Calculated properties

According to GFN1-xTB (tight binding), GeSi₄ (C2/m) (+1% [010] uniaxial strain) has a directionally averaged hole effective mass (harmonic mean) of 0.273 mₑ, an energy relative to the unstrained structure of 0.799 meV per atom and a tension-positive uniaxial stress of 1.135 GPa. At the revTPSS level, Ga₃AlP₄ (gallium aluminum phosphide) (R3m) shows a directionally averaged hole effective mass (harmonic mean) of 0.280 mₑ.